formula, theory, remark, result
single In adatom on clean AlN(10-10), rev-vdW-DF2, the same calculation in r2SCAN+rVV10 missed its lab check on barriers, "surface migration energy by the hopping mechanism, easiest direction 0.093 eV; activation energy for adatom hopping in the second easiest direction 0.801 eV"
single bismuth atom on the (100) face of gold, RPBE, the same calculation in r2SCAN+rVV10 missed its lab check on barriers, "surface migration energy by the hopping mechanism, easiest direction 0.756 eV"